Simulation summary

At the PBEsol+SOC level, ordered Hf0.5Zr0.5Pd in Pmmm, #47 shows a DOS within ~0.2 eV of EF of 0.883 states/eV per atom and an average Fermi velocity of 4.165 10⁵ m/s.
At the PET-OMAD-S (machine-learned potential) level, Y2Ir2In in Immm, #71 shows a B0 of 118 GPa.
At the PET-OMat-S (machine-learned potential) level, W2Mo2Al3Pt in Cmm2, #35 shows an average volume per atom of 15.5 Å³ per atom.
At the DFT-HSE06 level, CaO2 in C2/c (-3% biaxial strain in the (001) plane) shows a calculated band gap of 5.21 eV.
According to rVV10, SrN2 in I4/mmm, #139 has an in-plane ρλ product of 15.33 10⁻¹⁶ Ω m² and a c-axis resistivity–mean free path product of 7.346 10⁻¹⁶ Ω m².
At the vdW-DF3-opt1 level, rocksalt NbC in Fm-3m, #225 (+5.4% [110]/[001] shear strain) shows a DOS within ~0.2 eV of EF of 0.371 states/eV per atom, an average Fermi velocity of 7.837 10⁵ m/s, an energy difference ΔE with respect to the unstrained lattice of 17.23 meV/atom and a τ of 9.308 GPa.
According to DFT-HSE06, RbK3In4Pb2Sn2 in I4mm has a formation energy of -0.24 eV per atom.
At the AM05 level, CrMo4 in R-3m shows a DOS within ~0.2 eV of EF of 0.675 states/eV per atom.
According to DFT-r2SCAN, NiAs-type ScTe (biaxial ε∥ = -1%, (11-20) plane) has a DOS within ~0.2 eV of EF of 0.768 states/eV per atom, an energy difference ΔE with respect to the unstrained lattice of 2.023 meV/atom and an avg. in-plane stress (+ = tension) of -1.187 GPa.
At the rVV10 level, HgSbP in Cm shows a lattice constant a of 6.576 Å, a lattice parameter b of 3.793 Å, a density of 6.714 g/cm³, an average nearest-neighbor distance of 2.878 Å and a Sb–neighbour distance averaged over the 3 closest atoms of 2.622 Å.
According to DFT (LDA), ordered AlAs0.25Sb0.75 in P-4m2, #115 (uniaxially strained by +2% along [100]) has a calculated direct gap Eg,dir of 0.800 eV.
At the r2SCAN+SOC level, ordered Zr0.25Ti0.75TaSi in Amm2, #38 shows a formation energy of -0.60 eV per atom.
At the PBEsol on HSE06 bands+SOC level, TeO3 in R-3c, #167 (uniaxially strained by +1.6% along [0001]) shows a direction-averaged μe at 300 K of 105.6 cm² V⁻¹ s⁻¹, a longitudinal electron mobility (parallel to stress, 300 K) of 127.7 cm² V⁻¹ s⁻¹ and a μn (⊥ stress, avg., 300 K) of 94.56 cm² V⁻¹ s⁻¹.
According to DFT-r2SCAN, Cd3Al3Sb3S2O in Cm, #8 has an average distance from S to the nearest atom of 2.272 Å and an average distance from O to the nearest atom of 1.784 Å.
According to optB88-vdW, NbWSeTe3 in P3m1 has a DOS within ~0.2 eV of EF of 0.621 states/eV per atom.
At the PET-OMat-S+D3(BJ) (machine-learned potential) level, Ac2O3 in P-3m1, #164 (12 GPa) (remark: without LO-TO splitting) shows a highest-frequency Γ mode without LO–TO splitting of 462 cm⁻¹.